Computed values

When SiH3SiH2 adsorbed on Si-terminated TaSi2(10-12) precovered with 7.9 CH3 per nm² (1.53 nm² cell) is calculated with RPBE//rev-vdW-DF2 (remark: the same calculation in rev-vdW-DF2 missed its lab check on clean surfaces; the surface itself rearranges; the layer rearranges into a higher form than its reference, and a lower one may exist; an adsorbed state may be short-lived; the layer has a lower arrangement that the search missed), the formation energy referenced to gas-phase SiH4 and H2 is 0.68 eV.
When an N vacancy near the interface of SiO2 on Si3N4 (model 2) (in a-Si3N4 2.2 Å from interface 2, at a site bound to 3 Si, Fermi energy at the a-Si3N4 valence-band edge, against the isolated N2 molecule) is calculated with HSE06 hybrid DFT (remark: one site in one model; the defect moves or rebonds away from this site; not checked against measurements), the defect formation energy in charge state -3 is 14.86 eV.
We ran RPBE//rev-vdW-DF2 on SiH2SiH2 on Mo3Si(110) with Si termination and an O precoverage of 5.9 per nm² (supercell area of 1.35 nm²) (remark: the same calculation in rev-vdW-DF2 missed its lab check on clean surfaces; an adsorbate has partly split) and found that its formation energy referenced to gas-phase SiH4 and H2 is -0.62 eV and its ΔΔE_ads vs. clean surface (positive = weaker binding) is 0.46 eV.
We ran optB88-vdW//rev-vdW-DF2 on SiIN(C(CH3)(NCH(CH3)2))(CH(CH3)2)(ad) on the (110) face of CoSi2 ending in a mixed Co–Si layer (remark: the same calculation in rev-vdW-DF2 missed its lab check) and found that its formation energy with gas-phase CH4, NH3, SiH4, HI and H2 molecules as reference is 3.80 eV.
We ran r2SCAN+rVV10//rev-vdW-DF2 on Ir(hfac) adsorbed on Ir(100) (hfac: hexafluoroacetylacetonate) (remark: the same calculation in rev-vdW-DF2 missed its lab check) and found that its E_form (ref. Ir(s), H2O(g), CH4(g), HF(g), H2(g)) is 9.04 eV.
When a Ge vacancy close to the interface of a Si0.5Ge0.5 epilayer pseudomorphically strained to Si(001) (7.7 Å inside the Si0.5Ge0.5 at interface 1, a site bonded to 3 Ge and 1 Si, Fermi level at Si0.5Ge0.5 VBM, with Ge as reservoir) is calculated with r2SCAN meta-GGA (remark: one site in one model; a nearby site is lower; a lower state of another sort isn't counted; not checked against measurements), the defect formation energy in charge state 0 is 2.79 eV and the defect formation energy in charge state -1 is 2.89 eV.
When interstitial fluorine in amorphous indium gallium zinc oxide (In:Ga:Zn = 4:1:1) (site where it relaxes to a fluoride ion in the -1 charge state, F coordinated to two In (2.15, 2.16 Å) and one Zn (2.48 Å), Fermi level at the CBM, referenced to ½F2) is calculated with r2SCAN meta-GGA (remark: a learned potential made the glass; not checked against measurements; one site in one model; includes a lasting rearrangement of the glass), the formation energy in charge state -1 is -3.12 eV.
When interstitial H near the interface of amorphous SiO2 on β-Ga2O3(-201) (1.6 Å into the amorphous SiO2 from interface 2, bonded to 1 O at charge +1, bonded to 1 Ga at charge -1, Fermi level at the VBM of β-Ga2O3, against H2 molecules) is calculated with HSE06 hybrid DFT (remark: one site in one model; not checked against measurements), the defect formation energy in charge state -1 is 4.03 eV.
We ran HSE06 hybrid DFT on interstitial H near the interface of SiO2 on the polar faces of Al0.25Ga0.75N (1.5 Å into the amorphous SiO2 from interface 1, the metal face, (0001), of Al0.25Ga0.75N against SiO2, bonded to 1 N at charge +1, bonded to 1 Al at charge -1, Fermi level at the VBM of Al0.25Ga0.75N, against H2 molecules) (remark: one site in one model; not checked against measurements) and found that its defect formation energy in charge state -1 is 3.11 eV.
When an O vacancy near the interface of Al2O3 on SiO2 on Si(001) (2.6 Å into the amorphous SiO2 from interface 4, the lower (001) face of Si against SiO2, at a site bonded to 2 Si, Fermi level at the VBM of Si, against O2 molecules) is calculated with HISS (remark: one site in one model; not checked against measurements), the defect formation energy in charge state 0 is 5.92 eV.
When NH2 on Me-amd-precovered Ru(0001) (3.1 Me-amd/nm²) (1.59 nm² cell, Me-amd: N,N'-dimethylacetamidinate) is calculated with RPBE//rev-vdW-DF2 (remark: the same calculation in rev-vdW-DF2 missed its lab check on clean surfaces), the formation energy referenced to gas-phase NH3 and H2 is 0.28 eV.
When interstitial H near the HfO2/GaAs(001) interface, the GaAs being Ga-terminated (2.5 Å into the GaAs from interface 2, the lower cation-terminated (001) face of GaAs against HfO2, bonded to 1 As at charge +1, bonded to 1 Ga at charge -1, Fermi level at the VBM of GaAs, against H2 molecules) is calculated with r2SCAN meta-GGA (remark: one site in one model; its depth differs with its charge; not checked against measurements), the defect formation energy in charge state -1 is 2.08 eV.
We ran optB88-vdW//rev-vdW-DF2 on the O adatom on acetylacetonate-covered Mo(110) (2.3 ligands nm⁻²) (1.75 nm² cell, acac: acetylacetonate) (remark: the same calculation in rev-vdW-DF2 missed its lab check on clean surfaces; the layer has a lower arrangement that the search missed) and found that its formation energy referenced to gas-phase H2O and H2 is -1.75 eV.
When O interstitial near the amorphous Al2O3/amorphous InGaZn4O7 interface (0.7 Å into the amorphous Al2O3 from interface 1, bonded to 1 Al + 3 Zn at charge +1, bonded to 1 Al + 1 Ga + 1 Zn at charge -2, Fermi level at the VBM of amorphous InGaZn4O7, against O2 molecules) is calculated with r2SCAN meta-GGA (remark: one site in one model; the defect moves or rebonds away from this site; not converged with the cell's size; its depth differs with its charge; not checked against measurements), the defect formation energy in charge state +1 is 1.06 eV.
When CH2CCHC adspecies on the Al termination of Ni2Al3(10-11) is calculated with optB88-vdW//rev-vdW-DF2 (remark: the same calculation in rev-vdW-DF2 missed its lab check), the formation energy referenced to gas-phase CH4 and H2 is 4.09 eV.
When an As vacancy near the pseudomorphic In0.5Al0.5As/In0.5Ga0.5As(001) interface (2.2 Å into the In0.5Al0.5As from interface 1, at a site bonded to 2 Al + 2 In, Fermi level at the VBM of In0.5Ga0.5As, against grey As) is calculated with HISS (remark: one site in one model; the defect moves or rebonds away from this site; not converged with the cell's size; not checked against measurements), the defect formation energy in charge state -3 is 7.61 eV.
When interstitial hydrogen in amorphous indium tungsten oxide (In:W = 14:1) (averaged over sites, E_F = CBM, ½H2 reference) is calculated with DD-PBE0 (remark: a learned potential made the glass; not checked against measurements; single trapped electrons weren't searched, and may be lower in hybrids), the formation energy in charge state +1 is -0.75 eV and the formation energy in charge state -1 (hydride configurations only for charge -1) is 1.04 eV.
When SiHCl2* on Ni/Si-terminated NiSi(111) precovered with 7.8 Ni*/nm² (supercell area of 1.16 nm²) is calculated with RPBE//rev-vdW-DF2 (remark: the same calculation in rev-vdW-DF2 missed its lab check on clean surfaces; an adsorbed state may be short-lived), the formation energy w.r.t. HCl(g) + SiH4(g) + H2(g) is -2.47 eV and the ΔΔE_ads vs. clean surface (positive = weaker binding) is -0.58 eV.
When an O vacancy in amorphous In-Ga-Sn oxide (In:Ga:Sn = 4:1:1) (mean over 3 sites with 2 In + 1 Sn around the O site, Fermi level at the conduction band minimum, against ½O2) is calculated with HSE06 hybrid DFT (remark: a learned potential made the glass; not checked against measurements; some of its traps are shallow in r2SCAN, and may ionise in a larger cell), the formation energy in charge state 0 is 2.94 eV.
We ran optB88-vdW//rev-vdW-DF2 on H(ads) on tetragonal MoSi2(112) with Si termination and 5.6 I(ads) per nm² already present (supercell area of 1.24 nm²) (remark: the same calculation in rev-vdW-DF2 missed its lab check on clean surfaces; the surface itself rearranges; the search may have missed a lower arrangement of the layer) and found that its energy of formation from H2(g) is -0.16 eV and its ΔΔE_ads vs. clean surface (positive = weaker binding) is 0.38 eV.
We ran HISS on a near-interface O interstitial at Al2SiO5 on GaN(0001) (0.4 Å into the amorphous Al2SiO5 from interface 2, the N face, (000-1), of GaN against Al2SiO5, bonded to 1 H + 1 N at charge 0, bonded to 2 Al at charge -2, Fermi level at the VBM of GaN, against O2 molecules) (remark: one site in one model; includes a wider rearrangement of the stack; the defect moves or rebonds away from this site; not checked against measurements) and found that its defect formation energy in charge state -1 is 1.16 eV.
When amorphous gallium zinc oxide (1:2 Ga:Zn) with one O replaced by N (O site originally coordinated by Ga (1.85 Å) and three Zn (2.01, 2.01, 2.10 Å), E_F at the CBM, referenced to ½N2 and ½O2) is calculated with HISS (remark: a learned potential made the glass; not checked against measurements, and a related check on crystals missed; one site in one model; may include the glass's own relaxation), the formation energy in charge state +1 is 7.01 eV and the formation energy in charge state -1 is 2.87 eV.
We ran r2SCAN meta-GGA on near-interface C interstitial in nitrided SiO2/4H-SiC on the polar faces (5.6 Å into the amorphous SiO2 from interface 2, the C face, (000-1), of 4H-SiC against nitrided SiO2, bonded to 2 O + 1 Si at charge +2, bonded to 1 O + 2 Si at charge -2, Fermi level at the VBM of 4H-SiC, against graphite) (remark: one site in one model; includes a wider rearrangement of the stack; its rebonding leaves an atom further out short of a bond; involves a charge that breaks a bond of the interface's own; not converged with the cell's size; not checked against measurements) and found that its defect formation energy in charge state -2 is 8.81 eV.
We ran HSE06 hybrid DFT on interstitial hydrogen in amorphous indium magnesium oxide (In:Mg = 5:1) (average of 8 sites surrounded by 2 In, Fermi energy at the CBM, chemical potential from ½H2) (remark: a learned potential made the glass; not checked against measurements) and found that its formation energy in charge state -1 (hydride configurations only for charge -1) is 1.51 eV.